At the PW6B95-D3(BJ)//ωB97X-D3(BJ) level, the gas-phase reaction Hf(N(CH3)2)3Cp + C6H5OH → Hf(OC6H5)(N(CH3)2)2Cp + HN(CH3)2 (second reactant: a molecular model of a phenolic hydroxyl; surface modeled: an oxidised carbon mask, or a resist) (remark: not checked against measurements) shows a reaction enthalpy at 298 K of -83.5 kJ/mol.
At the r²SCAN+rVV10 level, one CO molecule in vitreous Si4O5N2 (bottleneck in one amorphous cell, ringed by 6 Si, 3 N and 3 O atoms, centred 2.05 Å from the closest atom of the unperturbed matrix, shortest contact d(O–O) = 2.47 Å) (remark: not checked against measurements; a learned potential made the glass; for the intact gas, which may also react with the glass) shows a barrier to permeation (highest point of the easiest path through the glass, relative to the free gas) of 1.24 eV, a barrier to diffusion (highest point of the easiest path through the glass, relative to the lowest site) of 1.58 eV and a zero-point correction to the barrier to permeation of 0.07 eV.
According to PBE0-D3(BJ), the gas-phase reaction Zr(tBu)4 → ZrH(tBu)3 + Me2C=CH2 has a magnitude of the transition state's imaginary frequency of 92 cm-1, a C-H distance in the transition state (breaking bond) of 1.995 Å, a Zr-C distance in the transition state (breaking bond) of 2.880 Å and a Zr-H distance in the transition state (forming bond) of 1.855 Å.
According to LDA, zinc blende Zn0.67Mg0.33O with Be on 8.33% of the cation sites (stress-free, one quasi-random Zn28Mg16Be4O48 cell) (remark: not checked against measurements) has an energy relative to the wurtzite phase of 17.3 meV per formula unit.
According to LAK on r²SCAN geometries, an O atom (bonded to 2 Ga and 1 Zn; 2.18 Å from the defect) at interstitial H (charge +1; as a hydroxyl; nearest metals Ga at 2.5 Å, In at 2.6 Å, In at 2.8 Å, Zn at 2.8 Å and Ga at 2.8 Å) in amorphous-phase InGaZnO4 (remark: such values missed their lab check; a learned potential made the glass) has a quadrupole coupling C_Q of ¹⁷O of -2.97 MHz.
According to B3LYP-D4/C-PCM with no outer waters, [Ga(C2H3N3)(OH)(H2O)4]²⁺(aq) (octahedral, singlet, ligand bound by 1 ring N, protonated at ring N; ligand, in any protonation state: 1,2,3-triazole) has a O-H bond length of the most positive H of 0.973 Å, a zero-point energy of 462.2 kJ/mol and a coordination number of Ga of 6.
At the rev-vdW-DF2 level, the dissociation of adsorbed AlH2 into adsorbed AlH and H on Cu(111) shows a Al-H distance in the transition state (breaking bond) of 1.93 Å, a magnitude of the transition state's imaginary frequency (rigid slab) of 265 cm-1, a net Bader charge on the adsorbate in the transition state of 0.63 e and a zero-point correction to the forward barrier of -0.04 eV.
At the r²SCAN level, antipolar orthorhombic (Pbca) Hf0.5Zr0.5O2 doped with 6.25 cat.% Sc, charge-compensated by oxygen vacancies on 1.56% of the O sites (Hf15Zr15Sc2O63 SQS supercell, one configuration, matched to the polar phase's (111) plane at +1% biaxial strain, own lowest-energy orientation) (remark: not checked against measurements) shows an energy relative to the polar Pca21 film of -7.2 meV per formula unit.
According to HSE06, interstitial molecular N2 in amorphous In-Ga-Zn-O with In:Ga:Zn of 1:2:1 (cavity-adjacent position occupied in the 0 charge state by molecular N2, both N atoms uncoordinated by metal, εF at the CBM, chemical potential taken from N2 gas) (remark: a learned potential made the glass; not checked against measurements; without dispersion; one site in one model) has a formation energy (charge 0) of 1.33 eV.
At the r²SCAN+rVV10 level, a regular Hf-O bond near the interface of amorphous HfO2 on amorphous In2O3 (2.0 Å into the amorphous HfO2 from interface 1, total charge 0, reaction: among the atoms of Hf-O + HF, a step that breaks In-O, In-O, In-O, In-O, In-O, Hf-O, Hf-O, Hf-F, Hf-O, Hf-O and Hf-F and forms In-O, In-O, In-O, In-O, Hf-O, Hf-O, Hf-F, Hf-F, Hf-O and Hf-O) (remark: one path at one site in one model; may include a change elsewhere in the stack; not checked against measurements) shows a reaction energy (final less initial state) of 0.54 eV.
According to B2GP-PLYP-D3(BJ)//ωB97X-D3(BJ), the gas-phase dissociative ionization e⁻ + SiCl3(NHtBu) → SiCl3⁺ + NHtBu + 2 e⁻ (remark: not checked against measurements) has a thermochemical threshold energy at 0 K of 12.31 eV.
At the PBEsol level, polar orthorhombic (Pca21) Hf0.5Zr0.5O2 with La on 12.5% of the cation sites and compensating vacancies on 3.12% of the O sites ((111) film at 0% biaxial strain, one quasi-random Hf14Zr14La4O62 cell, single domain, axis 1 the long one and 3 along the polarization as counted from fluorite) (remark: not checked against measurements) shows an elastic constant C11 of 300 GPa, an elastic constant C22 of 341 GPa, an elastic constant C33 of 358 GPa, an elastic constant C23 of 128 GPa, an elastic constant C13 of 113 GPa and an elastic constant C12 of 120 GPa.